First-principles data

With r2SCAN meta-GGA, we obtain for Sr2Ti2As2OF2 in I4/mmm an average linear thermal expansion coefficient at 300 K of 10.8 ppm/K, a mean αL (300–1000 K) of 11.6 ppm/K, a mean linear CTE at 300 K (full QHA) of 11.3 ppm/K, an average Gruneisen parameter at 300 K of 1.14, a thermal pressure coefficient at 300 K of 2.4 MPa/K and a volumetric expansion from zero-point vibrations relative to the static lattice of 0.56 % of volume. Calculations on BaMoF6 (barium molybdenum fluoride) in No. 2 with r2SCAN+U yield an RMS atomic displacement (F, a axis, 298 K) of 0.124 Å, an rms vibrational amplitude of F in the b direction at 298 K of 0.129 Å and a root mean square atomic displacement (F, ∥ c, 298 K) of 0.129 Å. With r2SCAN meta-GGA, we obtain for antimony dioxide in No. 33 a nearest-neighbour Sb–O distance of 1.95 Å. With r2SCAN meta-GGA, we obtain for Cu2InBS4 in I-4 (at 600 K) a median mean free path of heat-carrying phonons of 29 nm, a median heat-carrier speed of 2.5 km/s and a median lifetime of heat-carrying phonons of 9.8 ps.